compound & symmetry & functional & elastic constant (C46) [GPa] \\
\hline
LiFeSiO$_{4}$ & Pc & r2SCAN+U & -0.4 \\